Formula, Symmetry, Theory, Remark, ⟨ε∞⟩, Zero-frequency electronic refractive index (directional average)
Cs2TlSb, Imm2, HLE16, doubtful, 7.710, 2.777